Simulation summary

An O atom (bonded to 2 Si at 1.63 to 1.64 Å with an angle of 132°; 2.5 Å from the defect's centre; 2.8 Å into the amorphous SiO2 from the interface) at an O vacancy (charge 0; 2.7 Å into the amorphous SiO2 from the interface) in a stack of SiO2/Si(001) (model 3) was studied in r2SCAN ΔSCF on HSE06 geometries (remark: atoms' shifts narrowly missed their lab check; one small model of the interface), where its defect-induced shift in the O 1s binding energy of the same atom equals -0.32 eV.
the gas-phase oxidative addition Ir(MeCp) + CH3OH → IrH(CH3O)(MeCp) was studied in PW6B95-D3(BJ)//ωB97X-D3(BJ) (remark: the same calculation in ωB97M-V missed its lab check on activation energies; strong spin-orbit coupling is left out), where its Δ‡H at 298 K (singlet PES, referenced to separated reactants) equals -67.7 kJ/mol.
the gas-phase ion-pair formation e⁻ + RuH2(CO)2 → RuH(CO)2⁺ + H⁻ + e⁻ was studied in B2GP-PLYP-D3(BJ)//ωB97X-D3(BJ) (remark: not checked against measurements), where its thermodynamic threshold (T = 0 K) equals 9.84 eV.
Within one-shot HSE06 on r2SCAN+rVV10 orbitals and geometries, a free-standing (110) film of 4 cation layers cut from anatase (I41/amd) TiO2 (bare) (remark: not checked against measurements; one-shot gaps come out too wide in this compound; the k-mesh can miss a band edge) is found to have an E_vac − E_CBM(bulk) averaged over both faces of 3.75 eV.